r2SCAN predicts that SnZr₂SiTe₂ in No. 115 has a Si 3p electron count per atom (filled states) of 2.9, a normalized first moment of the occupied Si 3p projected density of states about EF of -3.36 eV, a Te 5s electron count per atom (filled states) of 1.7, a normalized first moment of the occupied Te 5s projected density of states about EF of -12.16 eV, a Te 5p electron count per atom (filled states) of 4.3 and a normalized first moment of the occupied Te 5p projected density of states about EF of -3.86 eV.
r2SCAN+rVV10 predicts that PtRuSb₆ in No. 12 has a Ru 4d electron count per atom (filled states) of 7.6, a normalized first moment of the occupied Ru 4d projected density of states about EF of -2.54 eV, a Pt 5d electron count per atom (filled states) of 8.9, a normalized first moment of the occupied Pt 5d projected density of states about EF of -4.52 eV, a Sb 5s electron count per atom (filled states) of 1.7 and a normalized first moment of the occupied Sb 5s projected density of states about EF of -9.74 eV.
r2SCAN gives ScZrTi2As2 in I4mm an As 4s electron count per atom (filled states) of 1.5, a normalized first moment of the occupied As 4s projected density of states about EF of -11.92 eV, an As 4p electron count per atom (filled states) of 3.9 and a normalized first moment of the occupied As 4p projected density of states about EF of -4.04 eV.
r2SCAN predicts that Sr₂LiGe₃ in No. 70 has a Ge 4s electron count per atom (filled states) of 1.5, a normalized first moment of the occupied Ge 4s projected density of states about EF of -8.46 eV, a Ge 4p electron count per atom (filled states) of 3.5 and a normalized first moment of the occupied Ge 4p projected density of states about EF of -2.35 eV.